PBEsol predicts that tetragonal CaNi4Ge6 (I-42m, #121) has a DOS near EF (about ±0.4 eV) of 0.461 states/eV per atom.